Computed values

[HSE06] BaGd2PtO5 (P4/mbm): calculated minimum direct band gap = 4.04 eV, calculated E_g (with SOC) = 3.77 eV
[HSE06] dicalcium magnesium disilicate (Ca₂MgSi₂O₇) (P4̄2₁m, no. 113): calculated minimum direct band gap = 6.78 eV